[LDA] SrSe in Pm-3m, on the lattice of BaSe: hole mass (harmonic mean over directions) = 0.365 m_e
[PBEsol] Al₄SrBaGe₄ in Cmmm, No. 65: volume = 22 Å³/atom
[rVV10+U] UAg₂O₄ in I4/mmm, No. 139: lowest optical phonon at the zone centre (negative if imaginary) = 41.48 cm⁻¹
[PBEsol] NaHTe in P2₁/m, No. 11: lowest optical phonon at the zone centre (negative if imaginary) = -135.6 cm⁻¹, mean electronic relative permittivity = 4.923, long-wavelength refractive index (mean over directions) = 2.219
[HSE06] Al₄GaSc₃N₈ in Cm, No. 8, -2% biaxial strain in the (010) plane: volume = 12 Å³/atom
[r2SCAN] Np2Te5 in P42/nmc, +1% uniaxial strain along [110]: volume = 30 Å³/atom
[HSE06] Ga₂Pd₉Ta in I4/mmm, No. 139, I4/mmm order with 56% unlike pairs: computed band gap = 0.0 eV
[HSE06+D3(BJ)] body-centered cubic P: computed band gap = 0.0 eV; vs lab value: P (black phosphorus): band gap 0.3 eV (multilayer)
[HSE06] Hg₆Mg₂Sr in Immm, No. 71: volume = 25 Å³/atom
[r2SCAN] Cr6PdGa in Pm-3 (remark: doubtful: a missing or small moment may come from starting with too little spin, or none): formation energy = 0.3 eV/atom
[r2SCAN] Ca4Co3Ir3Pb2 in R-3m: volume = 20 Å³/atom
[PET-MAD-S 1.6 (machine-learned potential)] ZnHgSe₂ in Cm, No. 8, -1.5% uniaxial strain along [11-20]: volume = 26 Å³/atom
[HSE06+D3(BJ)] PdGeS₄ in P2/m, No. 10: computed band gap = 1.0 eV
[PBEsol] Pb₂SiS₄ in P2₁/m, No. 11 (remark: without LO-TO splitting): highest zone-center phonon frequency = 530 cm-1
[r²SCAN+rVV10] C₁₄H₁₆Cu₂N₈S₄ in P1̄, No. 2, at 1 GPa: computed band gap = 0.8 eV
[PBEsol] FeCaSrBaO₆ in P4₂/mmc, No. 131: volume = 13 Å³/atom
[r2SCAN] PdPt₂IrSi₄ in Pm, No. 6: formation energy = -0.7 eV/atom
[HSE06] In5Ga2N7 in R3m: computed smallest direct gap = 0.887 eV
[optB86b-vdW] Al₂Pu in Cmmm, No. 65 (remark: doubtful: the average over energy may be far from the value at the Fermi level itself, and can even change the other way): density of states within about 0.4 eV of the Fermi level = 1.772 states/eV per atom
[PBEsol] Bi₄Cd₅Sr in P3̄m1, No. 164: volume = 30 Å³/atom
[r2SCAN] LiNa₄I₅ in R3̄m, No. 166: hole mass (harmonic mean over directions) = 0.870 m_e
[r²SCAN+SOC] Sb₂AsTe in R3̄m, No. 166 (remark: doubtful: it includes the strain energy of another functional's geometry): formation energy = 0.1 eV/atom
[r²SCAN+D3(BJ)] CH3N3O2S in P-1, +3% uniaxial strain along [001]: energy relative to the unstrained cell = 0.100 meV/atom, uniaxial stress, positive in tension = 0.149 GPa
[SevenNet-l3i5 (machine-learned potential)] Ag3GeF7 in R3m, +3% uniaxial strain along [11-20], other dimensions held: energy relative to the unstrained cell = 2.176 meV/atom, uniaxial stress, positive in tension = 1.500 GPa